Simulation summary

| crystal | space group | system | theory | remark | result |
|---|---|---|---|---|---|
| 3C-SiC | F-43m | Bi on C's site, in the growth that favours it most, with chemical potentials relative to the elements of 0 eV for Bi and -0.59 eV for C | r2SCAN with HSE06 band edges | not converged with the cell's size; the defect may not keep this charge in a larger cell; an unsure finite-size correction; not checked against measurements | defect formation energy ΔH_D,q (q = +4, E_F = E_V) 6.96 eV; defect formation energy ΔH_D,q (q = +3, E_F = E_V) 6.44 eV |
| zircon-type hafnium(IV) silicate | - | Cl on the O site, under the most favourable growth conditions for the dopant, Δμ_Cl = -1.99 eV and Δμ_O = -4.53 eV relative to the elemental phases | r2SCAN with HSE06 band edges | not converged with the cell's size; not checked against measurements | defect formation energy ΔH_D,q (q = +1, E_F = E_V) -1.07 eV; defect formation energy ΔH_D,q (q = 0, E_F = E_V) 4.25 eV; defect formation energy ΔH_D,q (q = -1, E_F = E_V) 9.03 eV; midgap formation energy 2.56 eV |
| rutile SnO2 | P42/mnm | interstitial Co, in the growth that favours it most, with chemical potentials relative to the elements of 0 eV for Co | r2SCAN with HSE06 band edges | a lower state may be missing; not checked against measurements | defect formation energy ΔH_D,q (q = +2, E_F = E_V) -3.15 eV |
| beta-trisilicon tetranitride | P63/m, hexagonal | As on the N site, 6h site with 3 bonds to Si averaging 1.74 Å, at the point in the growth window where the defect forms most readily, element-referenced μ(As) = -0.09 eV and μ(N) = -2.11 eV | r2SCAN with HSE06 band edges | not converged with the cell's size; not checked against measurements | defect formation energy ΔH_D,q (q = +2, E_F = E_V) 2.08 eV; defect formation energy ΔH_D,q (q = +1, E_F = E_V) 3.13 eV; defect formation energy ΔH_D,q (q = 0, E_F = E_V) 4.13 eV; defect formation energy ΔH_D,q (q = -1, E_F = E_V) 9.31 eV; defect formation energy ΔH_D,q (q = -2, E_F = E_V) 14.15 eV; midgap formation energy 4.13 eV |
| A-type lanthanum sesquioxide | - | Sn on the La site, under the most favourable growth conditions for the dopant, Δμ_Sn = 0 eV and Δμ_La = -4.48 eV relative to the elemental phases | r2SCAN with HSE06 band edges | not checked against measurements | defect formation energy ΔH_D,q (q = +1, E_F = E_V) -1.47 eV; defect formation energy ΔH_D,q (q = 0, E_F = E_V) 1.67 eV; defect formation energy ΔH_D,q (q = -1, E_F = E_V) 4.33 eV; midgap formation energy 1.18 eV |
| zinc-blende gallium monophosphide | - | Ni in an interstitial position, at the chemical-potential limit giving the lowest formation energy, Δμ(Ni) = -0.46 eV (elemental reference) | r2SCAN with HSE06 band edges | a lower state may be missing; the defect may not keep this charge in a larger cell; not checked against measurements | defect formation energy ΔH_D,q (q = -1, E_F = E_V) 4.49 eV |
| c-diindium trioxide | - | B on the O site, μ_i = μ_i(pure element) for every species | HSE06 hybrid DFT | not checked against measurements | defect formation energy ΔH_D,q (q = +4, E_F = E_V) -6.53 eV; defect formation energy ΔH_D,q (q = +3, E_F = E_V) -4.66 eV |
| cristobalite-like germanium(IV) selenide | I-42d, tetragonal | B on the Ge site, under the most favourable growth conditions for the dopant, Δμ_B = -0.44 eV and Δμ_Ge = -0.84 eV relative to the elemental phases | r2SCAN+rVV10 with HSE06 band edges + a polaron self-interaction correction | not checked against measurements | defect formation energy ΔH_D,q (q = 0, E_F = E_V) 0.79 eV |
| α-tin(II) oxide | P4/nmm, tetragonal | C on the O site, under the most favourable growth conditions for the dopant, Δμ_C = 0 eV and Δμ_O = -2.93 eV relative to the elemental phases | r2SCAN+rVV10 with HSE06 band edges | an unsure finite-size correction; not checked against measurements | defect formation energy ΔH_D,q (q = -1, E_F = E_V) 3.53 eV; defect formation energy ΔH_D,q (q = -2, E_F = E_V) 3.72 eV; midgap formation energy 3.39 eV |
| 2H-WS2 | P63/mmc | interstitial K, in the growth that favours it most, with chemical potentials relative to the elements of -1.25 eV for K | r2SCAN+rVV10 with HSE06 band edges | a lower state may be missing; not converged with the cell's size; not checked against measurements | defect formation energy ΔH_D,q (q = +1, E_F = E_V) 1.64 eV; midgap formation energy 2.42 eV |
| ferroelectric LiNbO3 | R3c | S on O's site, with the pure elements as reservoirs | HSE06 hybrid DFT | an unsure finite-size correction; not checked against measurements | defect formation energy ΔH_D,q (q = +6, E_F = E_V) -11.74 eV |
| GaAl7N8 | Cm | Cr on Al's site, an ordered alloy, on the 4b site with 4 N neighbours at a mean 1.89 Å, with the pure elements as reservoirs | HSE06 hybrid DFT | a hybrid suits this metal reservoir poorly; not checked against measurements | defect formation energy ΔH_D,q (q = -2, E_F = E_V) 11.75 eV |
| B-ditantalum pentoxide | - | Mn on the Ta site, μ_i = μ_i(pure element) for every species | HSE06 hybrid DFT | a hybrid suits this metal reservoir poorly; not checked against measurements | defect formation energy ΔH_D,q (q = -2, E_F = E_V) 10.40 eV; defect formation energy ΔH_D,q (q = -3, E_F = E_V) 13.60 eV |
| tetragonal GeSi3 | P-4m2, tetragonal | Li on the Si site, ordered alloy, host site 2g (neighbors: 2 × Si, 2 × Ge, ⟨d⟩ = 2.38 Å), growth limit of lowest defect formation energy, μ − μ(element) = -0.6 eV for Li and 0 eV for Si | r2SCAN with HSE06 band edges | not checked against measurements | defect formation energy ΔH_D,q (q = 0, E_F = E_V) 3.27 eV; defect formation energy ΔH_D,q (q = -1, E_F = E_V) 3.94 eV; defect formation energy ΔH_D,q (q = -2, E_F = E_V) 4.72 eV; midgap formation energy 3.27 eV |
| diamond cubic elemental silicon | - | substitutional Ru, under the most favourable growth conditions for the dopant, Δμ_Ru = -1.7 eV and Δμ_Si = 0 eV relative to the elemental phases | r2SCAN with HSE06 band edges | not checked against measurements | defect formation energy ΔH_D,q (q = 0, E_F = E_V) 2.64 eV; defect formation energy ΔH_D,q (q = -1, E_F = E_V) 3.87 eV; defect formation energy ΔH_D,q (q = -2, E_F = E_V) 5.34 eV; midgap formation energy 2.64 eV |
| wurtzite indium mononitride | - | P on the N site, for atomic reservoirs at Δμ(P) = -1.29 eV and Δμ(N) = -0.2 eV, zero being the pure element | r2SCAN with HSE06 band edges | an unsure finite-size correction; not converged with the cell's size; not checked against measurements | defect formation energy ΔH_D,q (q = +3, E_F = E_V) 2.15 eV |
| cubic strontium titanium trioxide | - | Zn in an interstitial position, at the chemical-potential limit giving the lowest formation energy, Δμ(Zn) = 0 eV (elemental reference) | r2SCAN with HSE06 band edges + a hydrogenic model with r2SCAN's band mass | a lower state may be missing; not checked against measurements | defect formation energy ΔH_D,q (q = +1, E_F = E_V) 1.92 eV; defect formation energy ΔH_D,q (q = 0, E_F = E_V) 5.25 eV |
| alpha-quartz GeO2 | P3121 | Y on Ge's site, in the growth that favours it most, with chemical potentials relative to the elements of -8.78 eV for Y and -3.08 eV for Ge | r2SCAN with HSE06 band edges + a polaron self-interaction correction | not converged with the cell's size; not checked against measurements | defect formation energy ΔH_D,q (q = 0, E_F = E_V) 3.72 eV |
| corundum-type gallium sesquioxide | - | Zr on the Ga site, under the most favourable growth conditions for the dopant, Δμ_Zr = -4.57 eV and Δμ_Ga = -0.17 eV relative to the elemental phases | r2SCAN with HSE06 band edges + a hydrogenic model with r2SCAN's band mass | not checked against measurements | defect formation energy ΔH_D,q (q = 0, E_F = E_V) 2.21 eV |
| cubic zinc monoselenide | - | Sb on the Se site, under the most favourable growth conditions for the dopant, Δμ_Sb = -0.15 eV and Δμ_Se = -1.7 eV relative to the elemental phases | r2SCAN with HSE06 band edges | not checked against measurements | defect formation energy ΔH_D,q (q = +1, E_F = E_V) 0.77 eV; defect formation energy ΔH_D,q (q = -1, E_F = E_V) 2.31 eV; midgap formation energy 1.10 eV |
| triclinic hafnium zirconate | P-1, triclinic | C on the O site, ordered alloy, Wyckoff position 2i with 1 Hf, 2 Zr and 1 O neighbors at an average distance of 2.20 Å, chemical potentials of the pure elements | HSE06 hybrid DFT | an unsure finite-size correction; not checked against measurements | defect formation energy ΔH_D,q (q = +6, E_F = E_V) -7.21 eV |
| rhombohedral lead zirconate titanate 50/50 | R3m, rhombohedral | vanadium on the Zr site, μ_i = μ_i(pure element) for every species | HSE06 hybrid DFT | a hybrid suits this metal reservoir poorly; not checked against measurements | defect formation energy ΔH_D,q (q = -3, E_F = E_V) 11.14 eV |
| orthorhombic GeAsSe | Pnna, orthorhombic | Si in an interstitial position, at the chemical-potential limit giving the lowest formation energy, Δμ(Si) = -0.51 eV (elemental reference) | r2SCAN+rVV10 with HSE06 band edges | a lower state may be missing; an unsure finite-size correction; not checked against measurements | defect formation energy ΔH_D,q (q = +4, E_F = E_V) 0.84 eV |
| ceria (ceric oxide) | - | P on the O site, under the most favourable growth conditions for the dopant, Δμ_P = -1.75 eV and Δμ_O = -3.28 eV relative to the elemental phases | r2SCAN with HSE06 band edges | a lower state may be missing; not checked against measurements | defect formation energy ΔH_D,q (q = +1, E_F = E_V) 2.66 eV |
| rhombohedral IGZO | R3m, rhombohedral | Pt on the Zn site, under the most favourable growth conditions for the dopant, Δμ_Pt = 0 eV and Δμ_Zn = -2.03 eV relative to the elemental phases | r2SCAN with HSE06 band edges | not checked against measurements | defect formation energy ΔH_D,q (q = +2, E_F = E_V) -1.05 eV; defect formation energy ΔH_D,q (q = +1, E_F = E_V) 0.33 eV; defect formation energy ΔH_D,q (q = 0, E_F = E_V) 2.57 eV; midgap formation energy 1.84 eV |
| Dy2O3 | Ia-3 | B on Dy's site, on the 8a site with 6 O neighbours at a mean 2.28 Å, with chemical potentials relative to the elements of 0 eV for B and 0 eV for Dy | r2SCAN with HSE06 band edges + a polaron self-interaction correction | the guest's 4f shell is frozen; not checked against measurements | defect formation energy ΔH_D,q (q = +1, E_F = E_V) 4.03 eV |
| 2H-moly disulfide | P63/mmc, hexagonal | In on the Mo site, under the most favourable growth conditions for the dopant, Δμ_In = -1.93 eV and Δμ_Mo = -2.97 eV relative to the elemental phases | r2SCAN+rVV10 with HSE06 band edges | a lower state may be missing; not checked against measurements | defect formation energy ΔH_D,q (q = 0, E_F = E_V) 4.07 eV; defect formation energy ΔH_D,q (q = -1, E_F = E_V) 4.58 eV; midgap formation energy 3.84 eV |
| rhombohedral germanium(II) telluride | - | Si in an interstitial position, at the chemical-potential limit giving the lowest formation energy, Δμ(Si) = -0.11 eV (elemental reference) | r2SCAN+rVV10 with HSE06 band edges | a lower state may be missing; the guest may have taken a host atom's site; not checked against measurements | defect formation energy ΔH_D,q (q = +2, E_F = E_V) 2.15 eV |
| tetragonal lead(II) titanate | P4mm, tetragonal | W in an interstitial position, at the chemical-potential limit giving the lowest formation energy, Δμ(W) = -1.73 eV (elemental reference) | r2SCAN with HSE06 band edges | a lower state may be missing; not checked against measurements | defect formation energy ΔH_D,q (q = +1, E_F = E_V) 4.00 eV |
| monoclinic Al7ScN8 | Cm, monoclinic | Cr on the Sc site, chemically ordered alloy, elemental reservoirs (Δμ_i = 0 for all species) | HSE06 hybrid DFT | a hybrid suits this metal reservoir poorly; not checked against measurements | defect formation energy ΔH_D,q (q = -2, E_F = E_V) 11.96 eV |
| In3AlAs4 | P-43m | Zr on In's site, an ordered alloy, in the growth that favours it most, with chemical potentials relative to the elements of -2 eV for Zr and 0 eV for In | r2SCAN+rVV10 with HSE06 band edges + a hydrogenic model with r2SCAN's band mass | not checked against measurements | defect formation energy ΔH_D,q (q = 0, E_F = E_V) 2.12 eV |
| zinc-blende aluminium arsenide | F-43m, cubic | Ta on the Al site, under the most favourable growth conditions for the dopant, Δμ_Ta = -0.38 eV and Δμ_Al = -0.37 eV relative to the elemental phases | r2SCAN with HSE06 band edges | not checked against measurements | defect formation energy ΔH_D,q (q = +2, E_F = E_V) 1.16 eV; defect formation energy ΔH_D,q (q = +1, E_F = E_V) 1.72 eV; defect formation energy ΔH_D,q (q = 0, E_F = E_V) 2.79 eV; defect formation energy ΔH_D,q (q = -1, E_F = E_V) 5.12 eV; midgap formation energy 2.77 eV |